formula & system & theory & remark & result \\
\hline
Ru (0001), bare & reaction [C4H7O]* + HfI4 → I* + [C4H7O]HfI3* at a full inhibitor layer of butanal (bound by butanal → C4H7O* + ½ H2; 3.8 per nm²), 1.57 nm² cell & optB88-vdW//r2SCAN+rVV10 & not checked against measurements; from a constrained structure, not a true saddle; the top may be a constrained point on the way into the layer & transition-state energy relative to the separated reactants -0.41 eV \\
amorphous SiO2 film surface with an areal OH density of 4.1/nm² & reaction Ru(tmm)(CO)3 → Ru(tmm)(CO)2* + CO (Ru(tmm)(CO)3 = tricarbonyl(trimethylenemethane)ruthenium) at a full inhibitor layer of butanoic acid (bound by nPrCOOH + OH* → C4H7O2* + H2O; 3.4 per nm²), 1.45 nm² cell & r2SCAN+rVV10 & not checked against measurements; an unconfirmed saddle; one patch of a glass that a learned potential made; the slab has a lower form & transition-state energy relative to the separated reactants 1.29 eV; E_a from the adsorbed state 1.99 eV; change in transition-state energy due to the inhibitor (inhibited − uninhibited, most favorable site on each) 0.26 eV \\
pristine TiN(100) & reaction TiCl4 → TiCl3* + Cl* at a full inhibitor layer of bis(dimethylamino)dimethylsilane (bound by SiMe2(NMe2)2 → SiC4H12N* + C2H6N*; 1.1 per nm²), less one molecule per cell,, 1.78 nm² cell & rev-vdW-DF2//r2SCAN+rVV10 & not checked against measurements; its electronic state is in doubt & transition-state energy relative to the separated reactants -2.78 eV; E_a from the adsorbed state 1.19 eV; change in transition-state energy due to the inhibitor (inhibited − uninhibited, most favorable site on each) -0.16 eV; E(adsorbed products) − E(separated reactants) -2.96 eV \\
amorphous HfO2 film surface with an areal OH density of 6.7/nm² & reaction [C5H7O2]* + HfCp2Cl2 → Cl* + [C5H7O2]Hf(C5H5)2Cl* (HfCp2Cl2 = dichlorobis(cyclopentadienyl)hafnium) at a full inhibitor layer of acetylacetone (enol) (bound by Hacac + OH* → C5H7O2* + H2O; 3.3 per nm²), less one molecule per cell,, 1.19 nm² cell & optB88-vdW//r2SCAN+rVV10 & not checked against measurements; one patch of a glass that a learned potential made & transition-state energy relative to the separated reactants 0.28 eV; E_a from the adsorbed state 1.12 eV; E(adsorbed products) − E(separated reactants) -0.19 eV \\
NH2/NH-terminated β-Si3N4(10-10) (4.5 NH2/nm², 4.5 NH/nm²) & etch step (*N)3Si(NH2) + HF(g) + HF(g) → (*N)2SiF(NH2) + *NH + HF(g) (HF breaking the Si-N back bond, with a second HF as the proton's relay), 1.32 nm² cell & r2SCAN+rVV10 & this method missed its lab check on barriers; a higher saddle may lie on the way; a lower path may exist; the saddle covers only a later part of the step & transition-state energy relative to the separated reactants 0.04 eV \\
W (110), bare & reaction Ru(EtCp)2 → C14H17Ru* + H* (by C-H scission; Ru(EtCp)2 = bis(ethylcyclopentadienyl)ruthenium) at a full inhibitor layer of acetic acid (bound by AcOH → C2H3O2* + ½ H2; 7.4 per nm²), 1.48 nm² cell & r2SCAN+rVV10 & not checked against measurements; from a constrained structure, not a true saddle; the inhibitors move aside, over an unknown barrier & transition-state energy relative to the separated reactants 3.13 eV; E_a from the adsorbed state 3.74 eV; change in transition-state energy due to the inhibitor (inhibited − uninhibited, most favorable site on each) 7.16 eV \\